Computed values

With PBE0-D3(BJ)//ωB97X-D3(BJ), we obtain for the unimolecular decomposition of CHCl2Br(g) to CHClBr(g) and Cl(g) (remark: not checked against measurements) a BDE(0 K) of 3.09 eV.
With rev-vdW-DF2//r²SCAN+rVV10, we obtain for the reaction Ru(C6H6)(chd) → Ru(chd)* + C6H6* (and then C6H6 leaves to the gas; Ru(C6H6)(chd) = (benzene)(1,3-cyclohexadiene)ruthenium) on clean TiN(100) (A = 1.16 nm² per cell) (remark: r2SCAN+rVV10 missed its lab check on barriers; a higher saddle may lie on the way) an energy of the transition state with respect to the separated reactants of -0.69 eV.